crystal; space group; case; functional; remark; result; expt.
PdAu7; Fm-3m; cadmium replacing palladium, 1 in every 4 substituted; HSEsol; -; average DOS within approximately ±0.4 eV of the Fermi level 0.233 states/eV per atom; -
LiSn7Se8; Fmmm; two solute atoms near each other; LDA; doubtful: it includes the strain energy of another functional's geometry; energy of the pair relative to the two isolated defects 0.289 eV; -
FeRh4ZnIn2; P4/mmm; -; r2SCAN; -; "a-axis length 4.386 Å; cell length c 6.198 Å"; -
MgSnF6; R-3; bismuth replacing tin, 1 in every 4 substituted; PBEsol; doubtful: differences from other cells or methods may come from unequal k-meshes, smearings or other settings; largest single-site spin moment (m_max) 0.181 μ_B; -
RuFe2Al3; P4/mmm; (110) slab, t_film = 8.2 Å; HISS; doubtful: the cells may be in different spin or electronic states, so their differences needn't come from the stated change; "average DOS within approximately ±0.2 eV of the Fermi level 0.246 states/eV per atom; spin polarisation in the vicinity of the Fermi level 31.02 %; largest single-site spin moment (m_max) 3.059 μ_B"; -
Ba2Ag4Bi3Sb; C222; germanium replacing bismuth (5-fold site), 1 in every 9 substituted; PBEsol; -; average DOS within approximately ±0.4 eV of the Fermi level 0.368 states/eV per atom; -
SnAu; -; (110) film, about 15 Å thick; HSE06; -; average DOS within approximately ±0.2 eV of the Fermi level 0.367 states/eV per atom; -
HfS3; P21/m; V substituting for Hf, 1 in 8; rVV10; -; "net magnetic moment of the simulation cell (spin only) 1 μ_B; largest single-site spin moment (m_max) 1.022 μ_B"; -
Mg2PdBi; P4/mmm; -; PET-OMat-S (machine-learned potential); doubtful: it relaxed to a cell whose proportions differ from the given one's by over 8%; bulk elastic modulus 49 GPa; -
TiPd2In; Fm-3m; (110) slab, t_film = 6.7 Å; r2SCAN+rVV10+SOC; -; average DOS within approximately ±0.2 eV of the Fermi level 0.775 states/eV per atom; -
Co10NiCu; P3m1; -; SOGGA; doubtful: it includes the strain energy of another functional's geometry; ΔHf 0.02 eV atom⁻¹; -
Sc7Cl12; R-3; indium replacing scandium (6-fold site), 1 in every 14 substituted; HSE06; -; average DOS within approximately ±0.4 eV of the Fermi level 0.169 states/eV per atom; -
CaCu2Si; R-3m; (10-10) surface, 3.5 Å film; PBEsol; -; E_vac − EF 3.34 eV; -
NiPdSi; P-62m; -; MACE-MPA-0 (machine-learned potential); -; mean atomic volume 12.8 Å³ per atom; -
Ga5P4Sb; Cm; (010) surface, 7.9 Å film; mBEEF; doubtful: it includes the strain energy of another functional's geometry; surface formation energy 0.70 J/m²; -
Ga2S3; I41md; -; vdW-DF-cx; doubtful: it includes the strain energy of another functional's geometry; ΔHf -0.73 eV atom⁻¹; Ga2S3 (Cc): formation enthalpy -122.8 kcal/mol (298 K)
Ga2PAs; P21/m; -; r2SCAN; -; ΔHf -0.33 eV atom⁻¹; -
SrCaSn; P31m; neutral vacant tin site (next to 6 Ca and 3 Sr), pure-element reservoirs, 27-atom supercell; PBEsol; doubtful; energy of formation 3.28 eV; -
Na2BSO4F3; P-1; nitrogen replacing oxygen (site 2 of 4), 6.25% N-doped; HISS; -; "calculated HOMO-LUMO energy gap ΔEHL 4.341 eV; net magnetic moment of the simulation cell (spin only) 1 μ_B; largest single-site spin moment (m_max) 0.540 μ_B"; -
La2NiGa6; Fm-3m; (311) surface, 10.6 Å film; SOGGA; doubtful: it includes the strain energy of another functional's geometry; surface formation energy 1.26 J/m²; -
TiNb3; Fm-3m; (110) slab, t_film = 4.6 Å; r2SCAN; -; E_vac − EF 4.45 eV; -
TiCuAl5; Cm; -; LDA; -; average DOS within approximately ±0.4 eV of the Fermi level 0.572 states/eV per atom; -
Fe12Si3Ge; Pm-3m; -; PBEsol; -; "calculated density 8.003 g/cm3; mean nearest-neighbour (NN) spacing 2.394 Å; a-axis length 5.557 Å; Ge–neighbour distance averaged over the 8 closest atoms 2.431 Å; Si–neighbour distance averaged over the 8 closest atoms 2.398 Å"; -
KVS2O8; C2/m; -; PBEsol+DMFT; -; "largest paramagnetic-state d-shell local moment at long times 1.970 μ_B; max. instantaneous d moment 2.150 μ_B"; -
VPt2S4Te2; C2/m; -; r2SCAN+D3(BJ); -; largest single-site spin moment (m_max) 1.539 μ_B; -
Ir2CoAl; P3m1; (11-20) surface, 6.8 Å film; r2SCAN; doubtful; E_vac − EF 4.46 eV; -
HfTiAl4; F-43m; neutral titanium on the hafnium site, simulation box of 48 atoms; HSE06; -; average DOS within approximately ±0.4 eV of the Fermi level 0.255 states/eV per atom; -
HfSnS4; C2/m; bismuth replacing tin, 1 in every 6 substituted; r2SCAN+D3(BJ); -; "a-axis length 11.91 Å; b 3.663 Å; cell length c 6.449 Å; doped-site bond distance d_avg, averaged over the 6 nearest neighbours 2.734 Å; change in average atomic volume 0.263 %"; -
Cs2TlTiCl6; Fm-3m; ruthenium replacing titanium, 1 in every 4 substituted; CAM-B3LYP; -; largest single-site spin moment (m_max) 0.594 μ_B; -
Sr2PdCuAs4; Amm2; (010) slab, t_film = 11.0 Å; HSE06; doubtful: it includes the strain energy of another functional's geometry; surface formation energy 0.82 J/m²; -
Ni2AgAl3; P3m1; -; PET-OMat-S (machine-learned potential); -; bulk elastic modulus 115 GPa; -
LaNiSiN; P4/nmm; (100) slab, t_film = 5.7 Å; BEEF-vdW; -; E_vac − EF 3.33 eV; -